Within r2SCAN meta-GGA, Zr2GeC (No. 160) (on the lattice of Ti2GeC) is found to have a density of states within about 0.2 eV of the Fermi level of 0.363 states/eV per atom and a mean Fermi velocity of 5.650 10⁵ m/s.

Within mBEEF, TaAu (No. 67) is found to have a density of states within about 0.2 eV of the Fermi level of 0.646 states/eV per atom and a mean Fermi velocity of 5.090 10⁵ m/s.